Calculated properties

| Formula | Symmetry | Case | Functional | Result |
|---|---|---|---|---|
| Ag1 Al1 | R-3m | (11-20)-oriented surface, d_slab = 10.2 Å | GGA-PBE | density of states within about 0.2 eV of the Fermi level 0.384 states/eV per atom |
| ordered Hf0.5Ti0.5O2 | P21 | neutral vacant O site (VO) (site 3 of 4), 24-atom supercell, referenced to the pure elements | GGA-PBE | formation energy 5.43 eV |